DFT results

Al<sub>2</sub>GaIn<sub>2</sub>P<sub>5</sub> [#119] by MACE-MPA-0 (machine-learned potential) (remark: without LO-TO splitting) => highest zone-center phonon frequency 415 cm-1
SnPtY [#216] by LDA (remark: without LO-TO splitting) => highest zone-center phonon frequency 179 cm-1